First-principles data

orthorhombic NiO₄Pr₂ (Cmce, orthorhombic) | r²SCAN+U | heat of formation: -2.94 eV per atom
Sr2CaPtAsTe2 (P63/mmc) | r2SCAN | heat of formation: -1.58 eV per atom
Li₂O₉Pt₂Ti₂ (P3̄c1, trigonal) | r2SCAN | heat of formation: -2.01 eV per atom
K4Hg3MoS8 (P2) | r²SCAN+rVV10 | heat of formation: -0.81 eV per atom